Calculated properties

crystal & symmetry & system & functional & remark & surface energy γ [J m-2] \\
\hline
CaGeWO$_{6}$ & #33 & (210)-oriented surface & DFT (r2SCAN) & - & 1.0 \\
Cs$_{6}$PtGa$_{4}$S$_{10}$ & #12 & (31$\bar{1}$)-oriented surface & DFT (r2SCAN) & perhaps lowered by a distortion & 0.2 \\